{"compound": "antipolar Pbca Hf0.5Zr0.5O2 co-doped with 12.5% La and 6.25% Ge on the cation sublattice and charge-compensated by 3.12% vacancies on the O sublattice", "system": "unstressed, disorder represented by a single Hf13Zr13La4Ge2O62 quasirandom cell", "method": "PBEsol", "remark": "not checked against measurements", "energy relative to the polar Pca21 phase [meV per formula unit]": 4.4}
{"compound": "interstitial Al in amorphous Zr41Si11N48", "system": "initially placed in the largest voids and relaxed, averaged over sites", "method": "RPBE on r2SCAN geometries", "remark": "the same calculation in r2SCAN missed its lab check; a learned potential made the glass; the glass settled further at some sites; single hops understate the barrier to diffusion", "barrier of the easiest single hop [eV]": 1.30, "solution energy at the easiest hop's saddle (against bulk Al) [eV]": 1.43}
{"compound": "substitutional Zn at a site 2.5 Å below the Mo(111) surface", "method": "rev-vdW-DF2", "height of Zn above the clean surface's top atoms [Å]": -2.52, "displacement of Zn from the lattice site [Å]": 0.07, "distance from Zn to the nearest Mo [Å]": 2.62, "Bader charge of Zn [e]": -0.10, "largest displacement of a host atom [Å]": 0.10}
{"compound": "polar Pca2₁ HfO2 containing Al on 6.25% of cation sites together with compensating O-site vacancies on 1.56% of O sites", "system": "(111) epitaxial film, biaxial strain of -1%, alloy modelled by one Hf30Al2O63 SQS, spatially uniform switching via a tetragonal structure", "method": "r2SCAN", "remark": "the same calculation in r2SCAN+rVV10 missed its lab check; the tetragonal structure is distorted; real films switch at far lower fields", "intrinsic coercive field from the path's steepest slope (forward) [MV/cm]": 11.6, "intrinsic coercive field from the path's steepest slope (backward) [MV/cm]": 3.7}
{"compound": "amorphous InGaZnO4 of low density (4.75 g/cm³)", "system": "O atom (bonded to 1 In, 1 Ga and 1 Zn; 3.91 Å from the defect) at an O vacancy holding one H (charge -1; as H on metal; the missing O was bonded to 1 In, 2 Ga and 1 Zn; nearest metals Ga at 1.9 Å, Ga at 2.2 Å, In at 2.3 Å, Ga at 2.9 Å and Zn at 3.0 Å)", "method": "r2SCAN", "remark": "not checked against measurements; a learned potential made the glass; metals trap two of the electrons, and in HSE06 such forms are almost never as stable as charge +1; without the cell's charged background, about 0.2 eV higher per unit of positive charge; with the core hole its sign may differ", "initial-state O 1s binding-energy shift (relative to its element's mean in the defect-free film) [eV]": -0.17, "initial-state O 1s binding-energy shift (relative to the same atom without the defect) [eV]": -0.05}
{"compound": "dissociation of SiHOC(CF3)(CHC(CF3)(O))* into hfac* and SiH* on the Ru(0001) surface", "system": "hfac: hexafluoroacetylacetonate", "method": "r2SCAN+rVV10//rev-vdW-DF2", "remark": "the same calculation in rev-vdW-DF2 missed its lab check", "activation barrier from the adsorbed reactant [eV]": 0.37}
{"compound": "gas-phase reaction AlF3(NH2Me) → AlF3 + MeNH2", "method": "CCSD(T)//PBE0-D3(BJ)", "bond dissociation enthalpy at 298 K [kJ/mol]": 178.8}
{"compound": "Si-terminated bare CoSi2(111) surface (outermost trilayer Si-Co-Si)", "system": "O atom (bonded to O, and to Si and Co of the surface; one of 2 alike) of intact adsorbed O3, surface concentration Γ = 0.91 nm⁻²", "method": "r2SCAN ΔSCF on r2SCAN+rVV10 geometries", "remark": "its lab check passed, but had no case like this; at best metastable, as a reacted form is lower", "core-level O 1s binding energy (from the Fermi level, calibrated to one measured line) [eV]": 531.83}
{"compound": "the transition state of the gas-phase addition MoO2F2 + HI → MoO(OH)F2I", "system": "singlet path", "method": "ωB97X-D3(BJ)", "H-I distance (breaking bond) [Å]": 1.90, "H-I Mayer bond order (breaking bond)": 0.50, "Mo-I distance (forming bond) [Å]": 3.08, "Mo-I Mayer bond order (forming bond)": 0.56, "H-O distance (forming bond) [Å]": 1.23, "H-O Mayer bond order (forming bond)": 0.42}
{"compound": "gaseous Rh(C2H4)2(CH3O)", "method": "ωB97X-D3(BJ)", "dipole moment [D]": 2.03}
{"compound": "As substituting for Si at the coincidence interface of C54 TiSi2(001) with two sheets of graphene", "system": "one solute atom per 0.59 nm², matched at 1:4 surface cells, rotated by 0.1°, graphene strained by -2.8% and -3.4%, with a the shortest axis and c the longest", "method": "r2SCAN+rVV10", "remark": "not checked against measurements; an idealized interface, with no sites tried inside the graphene", "segregation energy from a substitutional site in bulk TiSi2 (negative if bound) (most stable site) [eV]": -0.90}
{"compound": "silicon nitride cluster model Si(NH2)2(OH)-NHSiH3 in the second intermediate state of its NH3-facilitated Si–N hydrolysis in water", "system": "3 further explicit waters, etchant at 1 mol/L, associative path; at this point: adduct", "method": "ωB97M-V/SMD//B3LYP-D4", "Si-N Wiberg bond order (bond to the leaving group)": 0.74, "intrinsic atomic orbital charge on the central Si [e]": 1.76, "intrinsic atomic orbital charge on the leaving N [e]": -1.18}
{"compound": "near-interface dangling-bond defect on a Si atom bonded to three C atoms, in SiO2 on the polar (0001)/(000-1) surfaces of 4H-SiC", "system": "0.8 Å into the 4H-SiC from interface 1, the Si face, (0001), of 4H-SiC against SiO2, total charge 0, reaction: Si• + H2 → Si-H + H", "method": "r2SCAN", "remark": "one path at one site in one model; the released atom ends up bonded, not free; only H's modes are counted; the same calculation in HSE06 missed its lab check", "zero-point correction to the forward barrier (with hydrogen) [eV]": -0.072, "zero-point correction to the forward barrier (with deuterium) [eV]": -0.051, "zero-point correction to the reverse barrier (with hydrogen) [eV]": -0.176, "zero-point correction to the reverse barrier (with deuterium) [eV]": -0.124, "zero-point correction to the reaction energy (with hydrogen) [eV]": 0.104, "zero-point correction to the reaction energy (with deuterium) [eV]": 0.073}
{"compound": "ScAl7N8", "space_group": "Cm", "system": "Ni on Al's site, an ordered alloy, on the 2a site with 4 N neighbours at a mean 1.91 Å", "method": "DD-RSH-CAM", "remark": "less sure for a partly filled d or f shell; this method missed its lab check", "transition level above valence band (+1/0) [eV]": 0.74, "transition level below conduction band (+1/0) [eV]": 5.27, "transition level above valence band (0/-1) [eV]": 2.10, "transition level below conduction band (0/-1) [eV]": 3.91}
{"compound": "removal of SiH3 from gaseous Ir(SiH3)(CO) to leave Ir(CO)", "method": "ωB97M-V//ωB97X-D3(BJ)", "remark": "not checked against measurements; includes a large, rough spin-orbit shift", "bond dissociation energy at 0 K [eV]": 2.71}
{"compound": "Ti adatom on free-standing monolayer black phosphorus", "method": "r2SCAN+rVV10", "remark": "the same atoms are lower as another defect; such values missed their lab check", "transition level above valence band (+1/0) [eV]": 0.29, "transition level below conduction band (+1/0) [eV]": 0.74, "transition level relative to the vacuum level (+1/0) [eV]": -4.90}
{"compound": "otherwise H-covered germanium(001)-2×1, strained by +1.5% in-plane", "system": "reaction Cl* + H* → HCl(g) (recombinative desorption) at the two atoms of one dimer (Ge-Cl and Ge-H), in-plane supercell area 2.64 nm²", "method": "HSE06-D3(BJ)//r2SCAN+rVV10 with a ωB97M-V cluster correction", "remark": "r2SCAN+rVV10 missed its lab check on barriers; no saddle was found", "activation barrier [eV]": 2.16}
{"compound": "In and Y co-doped wurtzite AlN (16.7% and 16.7% of cation sites, respectively)", "system": "unstressed, disorder represented by a single Al32In8Y8N48 quasirandom cell", "method": "LDA", "remark": "the same calculation in r2SCAN+rVV10 missed its lab check", "optical permittivity perpendicular to c": 5.49, "optical permittivity along c": 5.66}
{"compound": "amorphous In-Ga oxide (In:Ga = 3:1)", "system": "In atom (with a share of the trapped electrons; neighbours O at 2.11, 2.17, 2.28 and 2.58 Å; nearest metal In at 2.79 Å; 2.97 Å from the defect) at an O vacancy holding one H (charge -1; as H on metal; the missing O was bonded to 3 In and 1 Ga; nearest metals Ga at 1.6 Å, In at 2.3 Å, In at 2.6 Å, In at 3.0 Å and In at 3.6 Å)", "method": "r2SCAN", "remark": "not checked against measurements; a learned potential made the glass; it may ionize in a larger cell; metals trap two of the electrons, and in HSE06 such forms are almost never as stable as charge +1; without the cell's charged background, about 0.2 eV higher per unit of positive charge; with the core hole its sign may differ", "initial-state In 1s binding-energy shift (relative to its element's mean in the defect-free film) [eV]": 0.28, "initial-state In 1s binding-energy shift (relative to the same atom without the defect) [eV]": -0.33}
{"compound": "amorphous Si:H at 10 at.% H concentration (cell composition H12Si108)", "system": "reaction Si-Si + H2O → Si-OH + H-Si of one molecule with one Si-Si bond, one typical site, d(Si–Si) = 2.34 Å, attacked Si bound to 4 Si, leaving Si to 4 Si, ∠(attacked–leaving–neighbor) = 106°, 106°, 109°", "method": "transition-state theory on r2SCAN+rVV10", "remark": "not checked against measurements; a learned potential made the glass; other bonds change too; some cells of the glass have a lower form; may be several orders of magnitude too high; the highest of 2 saddles; a higher saddle may lie on the way; no tunnelling or back reaction", "log10 of the rate per bond in s⁻¹ (in equilibrium with the gas at 1 bar, 25 °C)": -26.4}
{"compound": "gas-phase reaction Ga(tBu)3 + HF → Ga(tBu)2F + isobutane", "method": "PBE0-D3(BJ)", "reaction enthalpy at 298 K [kJ/mol]": -143.4, "reaction entropy at 298 K and 1 bar [J/(mol K)]": 48}
{"compound": "vacancy-compensated, anion-doped Pca2₁ Hf0.5Zr0.5O2 with N on 6.25% of anion sites and 3.12% of O sites empty", "system": "unstressed, disorder represented by a single Hf16Zr16O58N4 quasirandom cell", "method": "LDA", "remark": "not checked against measurements; the polar phase is strongly distorted", "Hill bulk modulus [GPa]": 201, "Hill shear modulus [GPa]": 95}
{"compound": "In-Ga-Zn oxide (amorphous, 2:2:1 metal atomic ratio)", "system": "O atom (neighbours Ga at 1.87 Å (which has 4 O), Zn at 2.03 Å (4 O), In at 2.26 Å (6 O), In at 2.61 Å (6 O)), quenched sample no. 8, free of defects", "method": "LAK ΔSCF on r2SCAN geometries", "remark": "not checked against measurements; a learned potential made the glass", "core-level O 1s binding-energy shift (relative to its element's mean in the defect-free film) [eV]": -0.37}
{"compound": "polar orthorhombic (Pca21) Hf0.5Zr0.5O2 with In on 12.5% of the cation sites and compensating vacancies on 3.12% of the O sites", "system": "stress-free, one quasi-random Hf14Zr14In4O62 cell, uniform polarization reversal with the polar and spacer layers swapping roles", "method": "r2SCAN+rVV10", "volume per cation site (at the transition state) [Å³]": 33.89, "calculated band gap (at the transition state) [eV]": 3.86}